Simulation summary

Within TASK, a neutral Cu interstitial in SrGeF6 (R-3) (32-atom cell) is found to have a calculated widest DOS gap near the Fermi level E_F of 3.998 eV and a calculated energy gap between occupied and unoccupied states of 1.396 eV.

Within r2SCAN+rVV10, a neutral Rh-on-Ni antisite in LaNiRhSn2 (P4/nmm) (30-atom cell, from the pure elements) (remark: doubtful: it includes the strain energy of another functional's geometry) is found to have a formation energy of -0.54 eV.